| Formula | Case | Functional | Remark | ΔE_seg(Ce) relative to the middle of the film, < 0 if favorable [eV per Ce] |
|---|---|---|---|---|
| a free-standing (100) film of 6 cation layers cut from polar orthorhombic (Pca21) Hf0.5Zr0.5O2 | polar axis c, Hf and Zr in alternate planes, 1×2 cell, bare, doped with 1 Ce for Hf per 51 Å² cell, dopants in the outermost cation layer at the face with the lower vacuum level before doping | LDA on r2SCAN+rVV10 geometries | the same calculation in r2SCAN+rVV10 missed its lab check; the doped film is only metastable; includes a lasting rearrangement of the host | -0.981 |